At the DFT-r2SCAN level, Hf(CN₂)₂ (Pbcn) shows a cohesive energy per atom with spin-orbit coupling (SOC) of 6.40 eV/atom.
According to DFT-r2SCAN, YCuW₂O₈ (P2/c) has a cohesive energy per atom with spin-orbit coupling (SOC) of 6.28 eV/atom.
According to DFT-r2SCAN, Ca3OsO6 (P21/c) has a cohesive energy per atom with spin-orbit coupling (SOC) of 5.62 eV/atom.
At the DFT-r2SCAN level, Mg₂HfO₄ (Fd3̄m) shows a cohesive energy per atom with spin-orbit coupling (SOC) of 6.22 eV/atom.
According to DFT-r2SCAN, CuHfF6 (C2/m) has a cohesive energy per atom with spin-orbit coupling (SOC) of 5.08 eV/atom.
At the DFT-r2SCAN level, Mg₂Ta₂O₇ (P1̄) shows a cohesive energy per atom with spin-orbit coupling (SOC) of 6.56 eV/atom.
According to DFT-r2SCAN, ZnHfF₆ (Fm3̄m) has a cohesive energy per atom with spin-orbit coupling (SOC) of 5.10 eV/atom.
At the DFT-r2SCAN level, La6WO12 (R-3) shows a cohesive energy per atom with spin-orbit coupling (SOC) of 6.91 eV/atom.
According to DFT-r2SCAN, Mg₂OsH₆ (Fm3̄m) has a cohesive energy per atom with spin-orbit coupling (SOC) of 3.20 eV/atom.
According to DFT-r2SCAN, Ta₂O₅ (Pmma) has a cohesive energy per atom with spin-orbit coupling (SOC) of 7.22 eV/atom. In the lab, Ta2O5 (phase not stated) shows a cohesive energy of 7.16 eV per atom (atomization enthalpy at 298 K, from measured heats, thermochemical cycle).
According to DFT-r2SCAN, Mg₃Ta₂O₈ (C2/c) has a cohesive energy per atom with spin-orbit coupling (SOC) of 6.35 eV/atom.
At the DFT-r2SCAN level, Zn₃WN₄ (I4̄2m) shows a cohesive energy per atom with spin-orbit coupling (SOC) of 4.30 eV/atom.